formula  space group  theory  ⟨V_Bader⟩(Y) [Å^3]  ⟨V_Bader⟩(Pt) [Å^3]  ⟨V_Bader⟩(Al) [Å^3]  ⟨V_Bader⟩(Ge) [Å^3]
Y2Pt4Al3Ge (yttrium platinum aluminum germanide)  P-4m2  r²SCAN  15.4  28.7  6.6  16.2